DFT results

LAK predicts that the (112̄0) surface plane of ordered AlAs₀.₅P₀.₅ (P3m1) (7.9 Å film) has an ionization energy of 6.00 eV.
MACE-MPA-0 (machine-learned potential) predicts that the (100) surface plane of AgCuIn₂S₄ (I4̄) (5.6 Å film) has a specific surface energy of 0.68 J m⁻².